First-principles data

InGaZnO$_{4}$ in a low-density amorphous state at 4.75 g/cm³, O atom (bonded to 1 In, 1 Ga and 1 Zn; to 1 Ga and 2 Zn without the defect; 2.65 Å from the defect) at an O vacancy (charge 0; the missing O was bonded to 2 In and 1 Ga; nearest metals In at 1.5 Å, Ga at 1.9 Å, Zn at 3.0 Å, In at 3.1 Å and Ga at 3.4 Å) by r2SCAN (remark: such values missed their lab check; a learned potential made the glass; includes a lasting rearrangement of the glass) -> oxygen-17 quadrupolar coupling C_Q 5.16 MHz, quadrupolar asymmetry parameter η$_{Q}$ 0.63